Computed values

Crystal  Space group  Case  Functional  Remark  Result
SnGe₆Si  Cm  neutral silicon vacancy (next to 4 Ge), 48-atom cell, chemical potentials of the pure elements  HSE06  doubtful: it includes the strain energy of another functional's geometry  defect formation energy 2.75 eV
TiV₅Sn₂  P4̄m2  tantalum-for-titanium substitution, site fraction 1/4  r2SCAN  -  cell length a 5.016 angstrom; c-axis lattice parameter 4.931 angstrom; mean distance between the dopant and its 2 nearest neighbours 2.480 angstrom; ΔV/V (per-atom volumes) 0.332 %